DFT results

4H-SiC (P63mc), C on Si's site next to F on C's site, 4H polytype, charge -3, on the Si site with 4 C at 1.89 to 1.90 Å, atom: C with 1 F at 1.42 Å and 3 Si at 1.86 to 1.87 Å, 1.4 Å from the defect by PBEsol ΔSCF on r²SCAN geometries (remark: such values missed their lab check) -> C 1s core-level shift relative to the same site in the perfect crystal 0.38 eV, C 1s binding energy minus its site-averaged value in the defect-free lattice 0.41 eV